According to HSE06, P on Al's site in amorphous Al2O3 (remark: this method missed its lab check; a learned potential made the glass; often inside a band) has a site-to-site standard deviation of the vertical transition level (0 → +1) relative to the valence band maximum of 0.60 eV.